Computed values

With rev-vdW-DF2, we obtain for an atomic O adlayer on the stepped Ru(10-15) surface (14.8 O atoms/nm²) (remark: this method missed its lab check on pure metals) an average O adsorption energy referenced to gaseous H₂O less H₂, negative if exothermic of 0.07 eV.